| formula | space group | case | theory | remark | Fermi level above the bulk VBM at which the defect in the bulk changes between charge states +2 and 0 [eV] |
|---|---|---|---|---|---|
| GaAs | F-43m | interstitial Zn at the As core of the 30° Shockley partial, Burgers vector 1/6⟨112⟩, line along ⟨110⟩, glide plane (111), core structure: glide set, with its core atoms paired along the line, one defect per 16.0 Å of line | DFT (r2SCAN) | not checked against measurements | 0.55 |